Computed values

Formula	Symmetry	Case	Functional	Remark	Result
the first intermediate in the aqueous cleavage of the B-O bond of B(OH)2-OSi(OH)3 (a cluster model of borosilicate glass) by HCl	-	3 further explicit waters, etchant at 1 mol/L, its parts already together, associative path; at this point: adduct	B3LYP-D4/C-PCM	-	distance between the central B and the leaving O 1.429 Å; B–Cl distance to the incoming group 2.014 Å; angle of the new bond relative to the bond to the leaving group 106 °
bare W(110)	-	reaction HfCl4 → HfCl3* + Cl* at a full inhibitor layer of HCOOH (bound by HCOOH → CHO2* + ½ H2; 7.4 per nm²), 1.48 nm² cell, gas at 10 Pa	transition-state theory on rev-vdW-DF2//r2SCAN+rVV10	not checked against measurements; the inhibitors move aside, over an unknown barrier; the product can fall back, so it assumes a further step that takes 1 s; with estimated vibrations	log10 of the net rate per site in s⁻¹ at 150 °C, ignoring competing reactions -7.2; log10 of the net rate per site in s⁻¹ at 250 °C, ignoring competing reactions -6.8; log10 of the net rate per site in s⁻¹ at 350 °C, ignoring competing reactions -7.9
isolated neutral Mn–Ga atom pair	-	lowest-energy state found, with respect to the isolated atoms	scalar-relativistic CCSD(T)	not checked against measurements; less sure, as one determinant describes the pair poorly	pair potential V(r) at r = 1.2 Å 40.47 eV
asymmetric 52.2° grain boundary (5 -11 3)/(-5 -9 7) (Σ31) in bcc Mo	-	-	r2SCAN	-	excess volume per area, ΔV/A 0.21 Å; minimum Mo–Mo separation 2.46 Å
hydroxylated (010) surface of β-Ga₂O₃ with terminal and bridging OH densities of 5.8 and 5.8 nm⁻², respectively	-	reaction O-H* + TiCl4 → O-TiCl3* + HCl (first ligand exchange), surface supercell of 1.37 nm²	transition-state theory on RPBE//r2SCAN+rVV10	r2SCAN+rVV10 missed its lab check on barriers; other bonds change too; the products lie above the transition state	base-10 logarithm of the rate constant (s⁻¹) at 100 °C, with an intermediate as the initial state 6.9; base-10 logarithm of the rate constant (s⁻¹) at 200 °C, with an intermediate as the initial state 8.1; base-10 logarithm of the rate constant (s⁻¹) at 300 °C, with an intermediate as the initial state 8.8; base-10 logarithm of the rate constant (s⁻¹) at 400 °C, with an intermediate as the initial state 9.4
low quartz (SiO₂)	-	pair made of F substituting for O and a Si-site vacancy (F_O–V_Si), global-minimum configuration found for each charge state	r2SCAN	depends on the cell's size; not checked against measurements	lowest principal value of the force dipole tensor at defect charge q = -1, Fermi level at the top of the valence band (positive when it dilates the crystal) -14.3 eV; elastic dipole tensor, middle principal component, q = -1, EF at VBM, positive if the defect expands the lattice 4.4 eV; largest elastic dipole eigenvalue at charge -1, Fermi energy at the valence-band maximum (positive if the lattice expands) 7.1 eV
CHC(O)CHO adsorbed on Cu(111)	-	-	optB88-vdW//rev-vdW-DF2	the same calculation in rev-vdW-DF2 missed its lab check	energy of formation from CH₄(g), H₂O(g) and H₂(g) 5.34 eV
ordered Hf₀.₅Zr₀.₅O₂	Pc, no. 7	pair made of C substituting for O and Si substituting for Hf (C_O–Si_Hf), polar o-phase, (001) planes stacked Hf/Zr/Hf/Zr, q = -2, O site with 2 × d(Hf–O) of 2.13–2.25 Å and 2 × d(Zr–O) of 2.13–2.26 Å	r2SCAN	such values missed their lab check	O 1s XPS binding energy shift from the pristine host (initial-state approximation, one atom 1.9 Å away from the defect center) 0.02 eV; O 1s XPS binding energy shift from the pristine host (initial-state approximation, one atom 2.3 Å away from the defect center) 0.15 eV; O 1s XPS binding energy shift from the pristine host (initial-state approximation, one atom 2.4 Å away from the defect center) 0.23 eV; O 1s XPS binding energy shift from the pristine host (initial-state approximation, one atom 2.6 Å away from the defect center) -0.87 eV; O 1s XPS binding energy shift from the pristine host (initial-state approximation, one atom 2.8 Å away from the defect center) -0.90 eV; O 1s XPS binding energy shift from the pristine host (initial-state approximation, one atom 3.0 Å away from the defect center) -0.85 eV